According to WC, an orthorhombic Ag2 Ge1 S3(100) slab (space group Imm2) (7.6-Å-thick slab) has a VBM depth below vacuum of 5.7 eV.